We ran rVV10 on a sheet of BiAsSe3 (R3m) (1 layer) and found that its IP is 5.91 eV.
We ran HSE on the orthorhombic Ca₂O₃Zn (001) surface (No. 71) (14.5 Å film) and found that its IP is 3.61 eV.
When a nanosheet of rhombohedral PtSe₂ (platinum diselenide) (No. 166) (3 layers) is calculated with vdW-DF, the IP is 5.44 eV.
When the orthorhombic CdMg₂Se₅Zn₂ (100) surface (No. 44) (4.1 Å film) is calculated with LDA, the IP is 6.24 eV.
When the monoclinic CdHg₄S₅ (010) surface (No. 8) (6.2 Å film) is calculated with r²SCAN, the IP is 5.81 eV.
We ran HISS on a nanosheet of rhombohedral UO₂F₂ (uranyl fluoride) (No. 166) (4 layers) and found that its IP is 11.21 eV.
We ran GGA-PBEsol on the (100) surface of InGa5N6 (C2) (9.7 Å film) and found that its IP is 5.85 eV.
We ran WC on the (110) surface of LaYS3 (P21/m) (10.6 Å film) and found that its IP is 5.86 eV.
We ran GGA-PBEsol on the (100) surface of SrO2 (Immm) (6.3 Å film) and found that its IP is 2.97 eV.
When the (100) surface of SrScAgTe3 (P21/m) (16.2 Å film) is calculated with r²SCAN, the IP is 5.35 eV.
We ran r²SCAN on a nanosheet of monoclinic Pt₂SSe₇Sn₂ (No. 8) (1 layer) (remark: doubtful) and found that its IP is 5.87 eV.
When a nanosheet of monoclinic HfS₃SeZr (No. 12) (3 layers) is calculated with HSEsol, the IP is 6.65 eV.
When the monoclinic Al₃GaP₂Sb₂ (010) surface (No. 8) (8.2 Å film) is calculated with HSE, the IP is 5.62 eV.
We ran GGA-PBEsol on the monoclinic Ag₂CdGeSe₃Te (010) surface (No. 8) (8.4 Å film) and found that its IP is 5.63 eV.
We ran mBEEF on the hexagonal AuCuGa₂O₄ (112̄0) surface (No. 187) (7.5 Å film) and found that its IP is 4.72 eV.
We ran rVV10 on a nanosheet of rhombohedral InNbO₃ (No. 148) (4 layers) and found that its IP is 4.40 eV.
We ran r2SCAN+D3(BJ) on a nanosheet of monoclinic AsP₃ (No. 6) (1 layer) (remark: doubtful) and found that its IP is 5.99 eV.
We ran r2SCAN+rVV10 on the orthorhombic Ag₂CrF₈Ga (010) surface (No. 65) (3.8 Å film) and found that its IP is 6.77 eV.
When the (100) surface of Ba2CuGe2O7 (P-421m) (8.5 Å film) is calculated with GGA-PBEsol, the IP is 4.05 eV.
When the cubic AsNaSr (110) surface (No. 216) (10.1 Å film) is calculated with GGA-PBEsol, the IP is 3.59 eV.
We ran GAM on the tetragonal GeLaORh (100) surface (No. 129) (8.2 Å film) and found that its IP is 3.48 eV.
We ran LDA on a nanosheet of rhombohedral PbTe₂Zn (No. 160) (3 layers) (remark: doubtful) and found that its IP is 5.43 eV.
We ran r²SCAN on the trigonal BaCu₂Se₂ (112̄0) surface (No. 164) (8.3 Å film) and found that its IP is 3.40 eV.
When the tetragonal AgCl₅K₄ (100) surface (No. 79) (14.3 Å film) is calculated with N12-SX, the IP is 5.89 eV.
We ran HSE on the (100) surface of CoPSe (P21/c) (16.6 Å film) and found that its IP is 5.29 eV.
We ran HISS+SOC on a sheet of HfZr2S3Se3 (R3) (2 layers) (remark: doubtful) and found that its IP is 6.65 eV.
We ran HSE on the trigonal CdHg₂S₄Zn (112̄0) surface (No. 156) (8.1 Å film) and found that its IP is 6.41 eV.
We ran r2SCAN+D3(BJ) on a nanosheet of monoclinic As₂Se₃ (arsenic selenide) (No. 12) (2 layers) and found that its IP is 5.24 eV.
When a nanosheet of Mo₂Se₃Te is calculated with GGA-PBEsol (remark: doubtful), the IP is 5.43 eV.
We ran HISS on a (001) film of MgAs2 (about 8 Å thick, with Bi for the outermost As) and found that its IP is 4.76 eV.
We ran GGA-PBEsol on the (010) surface of MgMnBi2S4Cl2 (C2/m) (3.8 Å film) (remark: not the ground state) and found that its IP is 5.30 eV.
We ran r2SCAN+D3(BJ)-ATM on a neutral Hf-on-Sn antisite in a sheet of HfSnPtSe6 (36-atom cell) and found that its IP is 6.01 eV.